Calculations on a surface Si atom (bonded to 3 Si, and to F of the adsorbate; 0.3 Å below the adsorbate-free surface's top heavy atom) beside reacted SiMe3F (split into C3H9Si (on Si) and F (on Si)) on clean Si(100)-p(2×2) surface with asymmetric dimers (coverage 0.85 per nm²) with r²SCAN ΔSCF on r²SCAN+rVV10 geometries (remark: its lab check passed, but had no case like this; other products may be lower) yield a Si 2p3/2 binding energy (referenced to the vacuum level of the adsorbate-free surface, calibrated to one measured line) of 105.27 eV, a binding energy offset of the silicon 2p3/2 photoemission peak from the substrate's own peak of 1.03 eV, an initial-state contribution to the Si 2p3/2 core-level shift relative to the substrate peak of 0.65 eV and a final-state term of ΔE_B(Si 2p3/2) relative to the substrate peak of 0.38 eV.
Calculations on a Si atom (in C4H15HfN2O3Si; bonded to H, O and 2 N) of the adsorbed product of the step Hf-O-H* + SiH(NMe2)3 → Hf-O-SiH(NMe2)2* + HNMe2 (earlier: HfCl4 binds at O-H and loses Cl as HCl, then H2O replaces the grafted group's Cl with OH, releasing HCl (three times)) on (101) surface of α-cristobalite SiO₂ with a single-silanol density of 4.9 nm⁻² (coverage 0.61 per nm²) with r²SCAN ΔSCF on r²SCAN+rVV10 geometries (remark: its lab check passed, but had no case like this; the product may have lower forms) yield a Si 2p3/2 binding energy (referenced to the vacuum level of the adsorbate-free surface, calibrated to one measured line) of 107.15 eV, a binding energy offset of the silicon 2p3/2 photoemission peak from the substrate's own peak of -1.49 eV, an initial-state contribution to the Si 2p3/2 core-level shift relative to the substrate peak of -1.16 eV and a final-state term of ΔE_B(Si 2p3/2) relative to the substrate peak of -0.33 eV.